Calculated properties

crystal  space group  functional  remark  result  measured
Lu2Hf3N6 (131) surface  C2/m  r2SCAN  -  surface energy γ 1.3 J/m²  -
CrSn2O4(PO4)2  P-1  G₀W₀@r2SCAN, before the exciton  -  theoretical G0W0 band gap without excitonic effects 5.06 eV  -
Ca4Mg31Al6  P321  r2SCAN  -  net magnetic moment μ 0.0 μ_B/atom  -
CsRb2K(TeO3)2  P-3  r2SCAN+rVV10  -  mean atomic volume 22 A^3/atom  -
Ti4PdZnGa10 (221) surface  P4/mmm  r2SCAN  on (221), next to Ti  Ea(H2* dissociation, r2SCAN) 0.43 eV; DFT-r2SCAN transition-state energy for bond cleavage in H2 -0.01 eV  -
HfTa2C3  Immm  r2SCAN  -  bulk elastic modulus 309 GPa  -
Ta2CSeS  P6_3mc  r2SCAN+rVV10  -  crystallographic density Dx 9.82 g/cm3; ΔE vs. competing phases 60 meV atom⁻¹; cohesion energy 6.99 eV per atom; density of states at the Fermi level 0.13 per eV per atom  -
BaW6O12 (10-11) surface  R-3  r2SCAN  -  VBM depth below vacuum 4.5 eV  -
Na2Ba3Sr3Ca2B6N12 (11-20) surface  R-3m  r2SCAN  -  surface energy γ 1.2 J/m²  -
Ba4Ca8H21F3 (11-20) surface  P-62m  r2SCAN  -  surface energy γ 0.5 J/m²  -
AgAl2F7  Imma  r2SCAN  -  rigidity modulus 48 GPa; Young's modulus 114 GPa  -
B2 CsBr  -  HSE06  -  theoretical Eg^dir 5.78 eV  band gap = 7.3 eV